We ran r2SCAN+rVV10 shifted to the HSE06 gap on La2AgGaTe5 [#36] and found that its index of refraction for a-polarized light (589 nm) is 3.94, its RI at 589 nm (along b) is 3.77 and its refractive index n_c at 589 nm is 3.86. When FeAl2Br8 [C2/m] is calculated with r2SCAN+U+rVV10 shifted to the HSE06 gap, the RI at 589 nm (along b) is 1.83, the refractive index (589 nm, 22° from c) is 1.89 and the index of refraction at 19° to the a-axis for a wavelength of 589 nm is 1.89. When CaMgAsCl [R-3m] is calculated with r2SCAN+rVV10 shifted to the HSE06 gap, the index of refraction at 589 nm for light polarized perpendicular to the c-axis is 2.52 and the refractive index n_c at 589 nm is 2.46. When PbAlRuO6 [P-31c] is calculated with r2SCAN shifted to the HSE06 gap, the index of refraction at 589 nm for light polarized perpendicular to the c-axis is 3.48 and the refractive index n_c at 589 nm is 3.53. When BiSb3S6 [#11] is calculated with r2SCAN+rVV10 shifted to the HSE06 gap, the refractive index (589 nm, 37° from c) is 3.55, the RI at 589 nm (along b) is 4.37 and the index of refraction at 48° to the a-axis for a wavelength of 589 nm is 4.38. We ran r2SCAN+U shifted to the HSE06 gap on Ba4Mn2O7 [#64] and found that its index of refraction for a-polarized light (589 nm) is 2.23, its RI at 589 nm (along b) is 2.20 and its refractive index n_c at 589 nm is 2.21. We ran r2SCAN shifted to the HSE06 gap on LaMgGeF [#129] and found that its index of refraction at 589 nm for light polarized perpendicular to the c-axis is 3.04 and its refractive index n_c at 589 nm is 5.08. When Na2YWO4(PO4) [Ibca] is calculated with r2SCAN shifted to the HSE06 gap, the index of refraction for a-polarized light (589 nm) is 1.71, the RI at 589 nm (along b) is 1.75 and the refractive index n_c at 589 nm is 1.71. We ran r2SCAN shifted to the HSE06 gap on Rb2NaRh3F12 [#166] and found that its index of refraction at 589 nm for light polarized perpendicular to the c-axis is 1.71 and its refractive index n_c at 589 nm is 1.63. When CsCaIBr2 [I4/mcm] is calculated with r2SCAN+rVV10 shifted to the HSE06 gap, the index of refraction at 589 nm for light polarized perpendicular to the c-axis is 1.82 and the refractive index n_c at 589 nm is 1.85. We ran r2SCAN+rVV10 shifted to the HSE06 gap on Tl2ZnSnSe4 [#121] and found that its index of refraction at 589 nm for light polarized perpendicular to the c-axis is 3.60 and its refractive index n_c at 589 nm is 3.58. When C15H13BrN2O [#4] is calculated with r2SCAN+rVV10 shifted to the HSE06 gap, the RI at 589 nm (along b) is 1.74, the RI (589 nm, ⊥ bc plane) is 1.85 and the refractive index n_c at 589 nm is 1.96. When Sr2CaTeO6 [#148] is calculated with r2SCAN shifted to the HSE06 gap, the index of refraction at 589 nm for light polarized perpendicular to the c-axis is 1.85 and the refractive index n_c at 589 nm is 1.83. We ran r2SCAN+rVV10 shifted to the HSE06 gap on C14H14N2O4Zn [P-1] and found that its index of refraction at 43° to the a-axis for a wavelength of 589 nm is 1.55, its index of refraction at 48° to the a-axis for a wavelength of 589 nm is 1.83 and its refractive index (589 nm, 51° from c) is 1.89. We ran r2SCAN shifted to the HSE06 gap on Pb(N3)Br [#62] and found that its index of refraction for a-polarized light (589 nm) is 2.27, its RI at 589 nm (along b) is 2.18 and its refractive index n_c at 589 nm is 2.75. When KCaCoCl5 [#15] is calculated with r2SCAN+U+rVV10 shifted to the HSE06 gap, the index of refraction at 589 nm approximately perpendicular to the bc-plane is 1.65, the RI at 589 nm (along b) is 1.66 and the refractive index (589 nm, 8° from c) is 1.67.